Task: estimate the LDA result for the (100) surface of NbTiO4 (I-4m2) (3.9 Å thick film).
Answer: work function 4.1 eV